compound; case; method; remark; harmonic wavenumber [cm-1]
α-cristobalite SiO2(101) with 4.9 single silanols per nm²; band of the O-H stretch of weakly hydrogen-bonded OH bonded to Si (one mode per cell) at the reacting site after the step O-H* + Ir(MeCp)(chd) → O-Ir(chd)* + MeCpH (chd = 1,3-cyclohexadiene), 1.6 nm² cell; rev-vdW-DF2; "such values missed their lab check in r2SCAN+rVV10; the product may have lower forms"; 3653